Calculated properties

compound & space group & case & theory & result \\
\hline
CSi3 & P-4m2 & +2.25% shear strain between [100] and [001] & PBEsol & average nearest-neighbor distance ⟨dNN⟩ 2.044 Å; min. Si–1NN distance 1.969 Å; longest Si–neighbour distance in the first coordination sphere 2.285 Å \\
intermetallic PdCo3 & R-3m & -2.25% biaxial strain in the (0001) plane, other dimensions held & PBE & average nearest-neighbor distance ⟨dNN⟩ 2.468 Å; min. Pd–1NN distance 2.537 Å; longest Pd–neighbour distance in the first coordination sphere 2.654 Å \\
Si2CGe & Cm & -1.5% biaxial strain in the (001) plane, other dimensions held & rVV10 & average nearest-neighbor distance ⟨dNN⟩ 1.967 Å; min. Si–1NN distance 1.778 Å; longest Si–neighbour distance in the first coordination sphere 2.518 Å \\
CaIn2Si2 & P4mm & +1.5% uniaxial strain along [001], other dimensions held & PBEsol & average nearest-neighbor distance ⟨dNN⟩ 2.789 Å; min. Si–1NN distance 2.694 Å; longest Si–neighbour distance in the first coordination sphere 3.180 Å \\